Simulation summary

| crystal | system | method | remark | maximum cross-section σ_max of the 1st of 4 O K-edge absorption peaks [Mb] | O K-edge absorption cross section at the 2nd of 4 peaks [Mb] | O K-edge XAS peak height (absolute cross section, 3rd of 4 peaks) [Mb] | O K-edge absorption cross section at the 4th of 4 peaks [Mb] |
|---|---|---|---|---|---|---|---|
| glassy InGaZnO4 | O atom (neighbours Ga at 1.85 Å (which has 4 O), In at 2.15 Å (6 O), In at 2.37 Å (4 O), In at 2.44 Å (4 O); 3.06 Å from the defect) at an O vacancy (charge 0; the missing O was bonded to 2 In and 1 Zn; nearest metals In at 1.7 Å, In at 2.0 Å, Zn at 2.6 Å, Ga at 3.4 Å and Ga at 3.7 Å), spectrum broadened by 1 eV, photon energies calibrated using the experimental ZnO peak | LAK with a full core hole on r2SCAN geometries | not checked against measurements; a learned potential made the glass | 0.87 | 0.87 | 0.63 | 0.35 |